First-principles data

When beryllium on a diamond(111) substrate is calculated with r2SCAN with HSE06 band edges (remark: this method failed its lab check), the ΦBn is 4.75 eV and the ΦBp is 0.54 eV.